Calculated properties

With HSE06@PBE, we obtain for CdHg2Te3 (space group C2) (-0.75% uniaxial strain along [100]) a calculated smallest direct gap of 1.080 eV. Calculations on In4Ga3ScN8 (space group Pm) (on the lattice of In4Ga3AlN8) with DFT-LDA yield a calculated smallest direct gap of 0.587 eV. With hybrid DFT (HSE06), we obtain for SrAl<sub>2</sub>ZrO<sub>6</sub> (space group No. 123) a calculated smallest direct gap of 3.791 eV. Calculations on Sr2YInTe5 (space group P21) (on the lattice of Ba2YInTe5) with HSE06@PBE yield a calculated smallest direct gap of 1.361 eV.